Rb11Ag3O5 in R-3m was studied in r²SCAN+rVV10, for the best-conducting or the mean polarisation, where its energy of the first plasmon for the polarisation of highest conductivity or averaged over polarisations equals 1.82 eV.
BaIn2SnTe4 in P-42_1c was studied in r²SCAN+rVV10, where its average volume per atom equals 33.8 Å³/atom.
Within r²SCAN+rVV10, BaCu2As4 in I4/mmm is found to have a net magnetization of 0.00 Bohr magnetons per atom.
the LiLaMg2 (110) surface in P4_2/mmc was studied in DFT (r2SCAN), where its surface energy σ equals 0.83 J/m².